Simulation summary

Task: estimate the r²SCAN result for BaTiV₂O₈ in #12.
Answer: electron effective mass 1.12 m_e

Task: estimate the WC result for K₂PdTe₂ in #36.
Answer: electron effective mass 0.47 m_e

Q: What does GGA-PBEsol give for Mg5SeS3Te in Cm (remark: doubtful)?
A: The electron effective mass is 0.31 m_e.

Q: What does rev-vdW-DF2 give for HfSnS4 in P21/m?
A: The electron effective mass is 0.79 m_e.